Computed values

r2SCAN meta-GGA run on FeCoPd₄Ni₅ in Cm, (001)-plane biaxial strain: +3% finished: density of states within about 0.4 eV of the Fermi level = 0.853 states/eV per atom, spin polarisation near the Fermi level = -67.33 %, largest spin moment on one atom = 3.303 μB, energy relative to the unstrained cell = 16.51 meV/atom, mean in-plane stress, positive in tension = 6.772 GPa
Stillinger-Weber (force field) run on Hg₃Zn₂STe₄ in R3m finished: volume = 29 Å³/atom
r2SCAN meta-GGA run on La₄Au₃Pb in Pmm2 finished: density = 9.560 g/cm³, mean distance to the nearest neighbour = 3.144 Å, lattice constant a = 4.239 Å, lattice constant b = 4.780 Å, lattice constant c = 11.61 Å, mean distance from the Pb site to its 9 nearest neighbours = 3.288 Å
rSCAN run on SnSe₂ in Pa-3 (remark: doubtful) finished: density of states within about 0.4 eV of the Fermi level = 0.486 states/eV per atom